Simulation summary

[PBEsol] BaCa2SiO5 [P-42m, #111] (remark: doubtful: the cell and its end members may not have kept one structure): energy of mixing ΔE_mix (reference states: Ba3SiO5 and Ca3SiO5, both in space group P-43m) = 63.62 meV/atom